DFT results

Ba₂PtAgZn [P2₁/m]
functional: DFT-r2SCAN
ρλ along the worst axis: 46.2 ×10⁻¹⁶ Ω m²

NbPt₆Cu₅ [Cmmm]
functional: DFT-r2SCAN
ρλ along the worst axis: 15.1 ×10⁻¹⁶ Ω m²

La2ZnSe [Cmcm]
functional: r2SCAN+rVV10
ρλ along the worst axis: 355 ×10⁻¹⁶ Ω m²

La₂Pt₆AlB [I4mm]
functional: DFT-r2SCAN
ρλ along the worst axis: 32.0 ×10⁻¹⁶ Ω m²